Calculated properties

When ordered LiTa0.5Nb0.5O3 (#146) is calculated with SevenNet-0 (machine-learned potential), the enthalpy of formation is -2.6 eV per atom.
We ran PBE on Ga5Al3N3SbAs4 (#156) (remark: doubtful: it includes the strain energy of another functional's geometry) and found that its energy of mixing ΔE_mix (reference states: Ga5Al3N3As5 and Ga5Al3N3Sb5, both in space group P3m1) is 15.19 meV atom⁻¹.
When HfWTe8 (#89) is calculated with PET-OMat-S (machine-learned potential) (remark: without LO-TO splitting), the highest Γ-point phonon frequency is 171 cm^-1.
We ran PBE+D3(BJ) on S on the Se site (S_Se) (site 3 of 3) in ordered HfSe1.5Te0.5 (#156) (substitution level 1/12) and found that its substitution energy E_sub is -0.5 eV.
When a slab cut parallel to the (001) plane of nickel monosilicide (slab thickness of about 11 Å) is calculated with PBEsol, the work function φ is 4.5 eV.
When TaTi3N4 (#164) is calculated with PBE, the density of electronic states g(E) within roughly 0.4 eV on either side of the Fermi level is 0.606 states/eV per atom.
We ran HSE06@PBE on tantalum pentoxide(010) surface (#59) (6.5 Å thin film) and found that its electron affinity (EA) is 3.0 eV. In the lab, Ta2O5 (phase not stated) shows an electron affinity of 3.3 eV.
We ran PET-MAD-S 1.6 (machine-learned potential) on ZrPtGe2 (#31) (remark: without LO-TO splitting) and found that its highest Γ-point phonon frequency is 242 cm^-1.
We ran LDA on Fe2HfO4 (#227) and found that its density of electronic states g(E) within roughly 0.4 eV on either side of the Fermi level is 0.581 states/eV per atom, its electron spin polarization in an energy window around EF is -99.77 % and its maximum site-projected spin moment is 3.542 μ_B.
We ran PBEsol on Si4Ge3C (P-43m) and found that its cell volume per atom is 18 Å³/atom.
We ran WC on Sb substituting for Se (next to 2 Mo and 1 W) in a sheet of WMoSe4 (1 in 24) (remark: doubtful: it includes the strain energy of another functional's geometry) and found that its substitution energy E_sub is 2.2 eV.
We ran PBE on Nb on the Ti site (Nb_Ti) in a sheet of ordered Zr0.5Ti0.5Se2 (Nb doping level: 16.7%) and found that its distance between the outermost atomic planes is 3.221 Å, its average distance from the impurity site to the 6 nearest atoms is 2.618 Å and its relative change in area per atom is -0.250 %.
We ran PBE+D3(BJ) on NbSe2Br2 (#12) and found that its enthalpy of formation is -0.9 eV per atom.
When ordered Sc0.75Al0.25N(010) surface (#12) (7.8 Å thin film) is calculated with HSEsol, the electron affinity (EA) is 2.3 eV.
We ran PBEsol on a slab cut parallel to the (001) plane of molybdenum (slab thickness of about 11 Å) and found that its density of electronic states g(E) within roughly 0.2 eV on either side of the Fermi level is 0.954 states/eV per atom.
We ran PBE on a neutral W vacancy in TiW (Cmmm) (32-atom cell, W-rich) and found that its formation energy E_f is 3.2 eV.
We ran PBE on Bi3SbPO4Cl (#8) and found that its mass per unit volume is 7.615 g/cm^3, its mean nearest-neighbour (NN) spacing is 2.345 Å, its unit-cell edge length a is 12.69 Å, its b-axis length is 3.853 Å, its unit cell dimension c is 8.028 Å and its interaxial angle β in the conventional cell is 102.3 deg.
We ran PBEsol on N substituting for O (site 3 of 5) in In2GeSiO7 (Cm) (1 in 21) and found that its calculated max. energy gap near EF is 0.837 eV and its calculated energy separation between the highest filled and lowest empty states is 0.515 eV.
When KP2 (#227) is calculated with r2SCAN+rVV10 (remark: doubtful), the density of electronic states g(E) within roughly 0.4 eV on either side of the Fermi level is 0.575 states/eV per atom.
We ran PBEsol on a neutral La antisite on the Ba site (La_Ba) in Ba2LaTaO6 (#12) (cell size N_atoms = 30) and found that its calculated max. energy gap near EF is 3.708 eV and its calculated energy separation between the highest filled and lowest empty states is 0.000 eV.
When Cd6S3TeSe2(10-10) surface (#157) (13.0 Å thin film) is calculated with PBE, the mean nearest-neighbour (NN) spacing is 2.573 Å, the slab thickness between the outermost nuclei is 11.49 Å and the shortest interatomic contact is 2.467 Å.
We ran PBEsol on Cd on the Ga site (Cd_Ga) (next to 1 Ga and 3 Te) in a sheet of ordered GaTe0.5Se0.5 (Cd doping level: 25%) (remark: doubtful) and found that its work function φ is 5.6 eV.
We ran PET-OMat-S (machine-learned potential) on S substituting for As (next to 3 Ga and 1 In) in InGa2Al2As5 (Cm) (1 in 15) and found that its substitution energy E_sub is -0.1 eV.
We ran HSE06@PBE on zirconia (#137) and found that its calculated energy band gap is 6.1 eV. Experimentally, it has a band gap of 5.8 eV (tetragonal).
When the (110) surface of Ru2CoSn (Fm-3m) (8.8 Å film) is calculated with SevenNet-l3i5 (machine-learned potential), the surface energy σ is 1.7 J/m2.
When a neutral vacant Al site (Va_Al) in Nb3AlC2 (#194) (cell size N_atoms = 48) is calculated with r2SCAN+D3(BJ), the density of electronic states g(E) within roughly 0.4 eV on either side of the Fermi level is 0.329 states/eV per atom.
When a slab cut parallel to the (0001) plane of silica (thickness ~13 Å, Se replacing the outermost O atoms) is calculated with LDA, the electron affinity (EA) is 4.2 eV.
When ordered Hf0.5Ti0.5O2(001) surface (#12) (14.5 Å thin film) is calculated with rev-vdW-DF2 (remark: doubtful: it includes the strain energy of another functional's geometry), the surface energy σ is 1.0 J/m2.
When MgAlInS4 (Imma) is calculated with PET-OMAD-S (machine-learned potential), the Voigt–Reuss–Hill shear modulus is 26.23 GPa, the VRH-averaged elastic modulus E is 70.28 GPa, the maximum zone-centre vibrational frequency of the computational cell is 376.0 cm^-1 and the energy of mixing ΔE_mix (reference states: MgIn2S4 and MgAl2S4, both in space group Fd-3m) is 14.57 meV atom⁻¹.
We ran rSCAN on ilmenite sodium antimonate (#148) and found that its calculated lowest direct band-gap energy E_dir is 3.699 eV. When it is measured, the band gap is 3.6 eV (ilmenite).
We ran LDA on neutral F at an interstitial site (F_i) in InAlO3 (#161) (vs. pure elements, 40 atoms/cell) (remark: doubtful: it includes the strain energy of another functional's geometry) and found that its formation energy E_f is 0.9 eV.
We ran SevenNet-l3i5 (machine-learned potential) on the (100) surface of ThOSe (P4/nmm) (8.0 Å film) and found that its surface energy σ is 0.9 J/m2.